When SrLaMgRuO6 (Pc) is calculated with r2SCANh, the Eg (r2SCANh) is 2.22 eV and the r²SCANh direct–fundamental gap difference is 0.11 eV.